With DFT-PBEsol, we obtain for tetragonal Cu1 Fe1 Pd2 (No. 139) (parallel (FM) spin order) a max. atomic spin moment m_s of 3.152 μB, an average DOS within approximately ±0.4 eV of the Fermi level of 0.589 states/eV per atom and a DOS spin polarization near E_F of -50.43 %.